- aluminum niobate in P2/c: HSE06 (remark: doubtful: it includes the strain energy of another functional's geometry) relative energy vs. the C2/m polymorph 38.50 meV per atom